Computed values

compound	system	method	remark	result
hydroxylated α-cristobalite SiO2(101) with 4.9 single silanols per nm², after adsorption of 4.9 HF per nm²	1.63 nm² cell	r²SCAN+rVV10	-	mean net atomic charge (Bader) before modification, surface O that gains 1 added H neighbours -1.45 e; mean Bader charge of surface O bonded to 1 added H, after modification -1.22 e
aluminum (111) surface, bare before adsorption, with 10.9 × 10¹⁴ I atoms/cm² adsorbed	0.83 nm² cell	r²SCAN+rVV10	a rebuilt layer, which a real surface needn't reach	initial mean Bader charge on lifted surface Al with 1 bonds to added I 0.01 e; Bader charge after modification (mean), lifted surface Al bonded to 1 added I 0.78 e; mean length before the modification step of the back bonds to aluminum that remain intact, at a lifted surface aluminum atom bonded to 1 of the added iodine atoms 2.820 angstrom; mean length after the modification step of the back bonds to aluminum that remain intact, at a lifted surface aluminum atom bonded to 1 of the added iodine atoms 2.654 angstrom
molybdenum (110) surface, bare before adsorption, with 10.7 × 10¹⁴ N atoms/cm² adsorbed	0.84 nm² cell	r²SCAN+rVV10	a rebuilt layer, which a real surface needn't reach	mean net atomic charge (Bader) before modification, surface Mo that gains 1 added N neighbours 0.05 e; mean Bader charge of surface Mo bonded to 1 added N, after modification 0.27 e; initial mean bond distance to back-bonded Mo neighbours, intact bonds, for surface Mo that takes up 1 added N 2.706 angstrom; average length of the unbroken Mo–Mo back bonds after surface modification, for surface Mo atoms with 1 added N attached 2.763 angstrom
GaN(0001), with OH on three in four of the top Ga atoms and H2O on the rest, after replacing 1.0 OH per nm² by Br	1.05 nm² cell	r²SCAN+rVV10	the polar slab has an unscreened field; the starting surface has a lower form	mean net atomic charge (Bader) before modification, surface Ga that gains 1 added Br neighbours 1.74 e; mean Bader charge of surface Ga bonded to 1 added Br, after modification 1.60 e; mean d(Ga–N) of intact back bonds, pre-modification, surface Ga receiving 1 added Br 1.950 angstrom; mean d(Ga–N) of intact back bonds, post-modification, surface Ga with 1 added Br 1.944 angstrom
HF-adsorbed aminated monoclinic HfO2(001) (5.7 HF/nm² on a surface with 3.8 bridging NH2/nm² and 3.8 bridging OH/nm²)	1.05 nm² cell	r²SCAN+rVV10	a rebuilt layer, which a real surface needn't reach; the starting surface has a lower form	mean net atomic charge (Bader) before modification, surface N that gains 1 added H neighbours -1.33 e; mean Bader charge of surface N bonded to 1 added H, after modification -1.15 e; mean d(N–Hf) of intact back bonds, pre-modification, surface N receiving 1 added H 2.200 angstrom; mean d(N–Hf) of intact back bonds, post-modification, surface N with 1 added H 2.374 angstrom
initially clean amorphous Al2O3 after adsorption of 7.2 HCl/nm²	1.11 nm² cell	r²SCAN+rVV10	a rebuilt layer, which a real surface needn't reach; one patch of a glass that a learned potential made	mean net atomic charge (Bader) before modification, surface Al that gains 1 added Cl neighbours 2.59 e; mean Bader charge of surface Al bonded to 1 added Cl, after modification 2.58 e; mean d(Al–O) of intact back bonds, pre-modification, surface Al receiving 1 added Cl 1.815 angstrom; mean d(Al–O) of intact back bonds, post-modification, surface Al with 1 added Cl 1.858 angstrom
reconstruction of the clean β-phase Ga2O3 (010) face, decorated with 14.6 hydrogen adatoms per nm²	1.37 nm² cell	r²SCAN+rVV10	a rebuilt layer, which a real surface needn't reach	mean net atomic charge (Bader) before modification, surface Ga that gains 1 added H neighbours 1.93 e; mean Bader charge of surface Ga bonded to 1 added H, after modification 1.70 e; mean d(Ga–O) of intact back bonds, pre-modification, surface Ga receiving 1 added H 1.938 angstrom; mean d(Ga–O) of intact back bonds, post-modification, surface Ga with 1 added H 1.905 angstrom
initially bare Ir(100), after adsorbing 0.9 H per nm²	1.18 nm² cell	r²SCAN+rVV10	-	mean net atomic charge (Bader) before modification, surface Ir that gains 1 added H neighbours -0.06 e; mean Bader charge of surface Ir bonded to 1 added H, after modification 0.01 e; initial mean bond distance to back-bonded Ir neighbours, intact bonds, for surface Ir that takes up 1 added H 2.673 angstrom; average length of the unbroken Ir–Ir back bonds after surface modification, for surface Ir atoms with 1 added H attached 2.686 angstrom